First-principles data

Calculations on rhombohedral Sc$_{6}$WO$_{12}$ (R-3, rhombohedral) with an optimally tuned hybrid (PBE-based) yield a tuned percentage of short-range HF exchange of 26.5 % and a spread Ω of the Wannier function used in the optimal tuning of 1.10 Å².